DFT results

Ge4SSeTe2, sheet, +3.2% biaxial strain in its plane | PBE | calculated direct band gap: 0.833 eV
GaIn2BAs4 [I-4], +1% (100) biaxial strain | HSE06@PBE | calculated direct band gap: 0.987 eV